HSE06 run on N-on-O substitution close to the Al2O3/Al0.25Ga0.75N(0001) heterointerface, 4.5 Å into amorphous Al2O3 from interface 2 (N face, (000-1), of Al0.25Ga0.75N), site bonded to 3 Al (remark: one site in one model; this method missed its lab check) finished: Fermi level position above the Al0.25Ga0.75N VBM where the stable charge state changes between +1 and 0 = 1.19 eV, (+1/0) charge transition level below the CBM of Al0.25Ga0.75N = 2.52 eV, ε(+1/0) − E_VBM, a-Al2O3 = 1.86 eV, E_CBM(a-Al2O3) − ε(+1/0) = 3.58 eV, Fermi level position above the Al0.25Ga0.75N VBM where the stable charge state changes between 0 and -1 = 1.89 eV, (0/-1) charge transition level below the CBM of Al0.25Ga0.75N = 1.83 eV
TASK run on a Ga vacancy near the interface of SiO2 on the polar faces of Al0.25Ga0.75N, 5.8 Å into the Al0.25Ga0.75N from interface 1, the metal face, (0001), of Al0.25Ga0.75N against SiO2, at a site bonded to 4 N (remark: one site in one model; not converged with the cell's size; an unsure charge correction; the same calculation in HSE06 missed its lab check) finished: Fermi level position above the Al0.25Ga0.75N VBM where the stable charge state changes between -1 and -2 = 1.18 eV, Fermi level position above the Al0.25Ga0.75N VBM where the stable charge state changes between -2 and -3 = 1.61 eV